First-principles data

With r2SCAN, we obtain for ZrCuZn2 (F-43m) a N(E) within ~0.2 eV of EF of 0.324 states/eV per atom, an average band velocity magnitude at EF of 7.008 10⁵ m/s, an isotropically averaged Drude plasma energy of 5.351 eV and a ⟨ρλ⟩ (orientational average) of 12.38 10⁻¹⁶ Ω m². With r2SCAN, we obtain for PdNb6W (I4/mmm) a N(E) within ~0.2 eV of EF of 0.726 states/eV per atom. With PBEsol, we obtain for Ca2ZnCd3Ga2Al2 (C2) (+2.25% shear strain between [001] and [010]) a N(E) within ~0.2 eV of EF of 0.326 states/eV per atom, an E(ε) − E(0) of 0.970 meV per atom and a tangential stress of 0.704 GPa. With HSE06, we obtain for Ga3NiRu2Zr3 (P-62m) a N(E) within ~0.2 eV of EF of 0.523 states/eV per atom. With optB88-vdW, we obtain for HfZrTi2N2 (Pm) a N(E) within ~0.2 eV of EF of 0.502 states/eV per atom. Measurements on Mn2P (hexagonal, P-62m) find an ordered moment of 0.02 μB (for Mn, 4.2 K, Mn I site). With HSE06, we obtain for Mn2P (P4/nmm) (remark: not the ground state) a N(E) within ~0.2 eV of EF of 0.221 states/eV per atom, a spin polarization ratio near the Fermi energy of -18.72 % and a largest on-site spin moment of 4.402 μB. Calculations on ScYGe (P4/nmm) with r2SCAN yield a N(E) within ~0.2 eV of EF of 0.723 states/eV per atom, an isotropically averaged Drude plasma energy of 2.314 eV, a ħω_p,ab of 2.310 eV, a c-axis Drude plasma frequency of 2.322 eV, a ⟨ρλ⟩ (orientational average) of 27.61 10⁻¹⁶ Ω m² and an ab-plane ρ × λ of 27.79 10⁻¹⁶ Ω m². With r2SCAN, we obtain for Hf4CN2 (I4/mmm) a N(E) within ~0.2 eV of EF of 0.440 states/eV per atom. With PBEsol+SOC, we obtain for yttrium dialuminide (P6/mmm) a N(E) within ~0.2 eV of EF of 0.408 states/eV per atom. With PBEsol, we obtain for ScB3N4 (P-4m2) a N(E) within ~0.2 eV of EF of 0.123 states/eV per atom. With HISS+SOC, we obtain for SrMgAgSi2 (I-4m2) a N(E) within ~0.2 eV of EF of 0.173 states/eV per atom. Calculations on Mg2PtPd (P4/mmm) with HSE06 yield a N(E) within ~0.2 eV of EF of 0.184 states/eV per atom, an average band velocity magnitude at EF of 13.10 10⁵ m/s, a GH of 57.32 GPa, a Young's modulus (Voigt–Reuss–Hill average) of 147.6 GPa, an elastic stiffness c11 of 203.0 GPa and an elastic stiffness c12 of 57.18 GPa.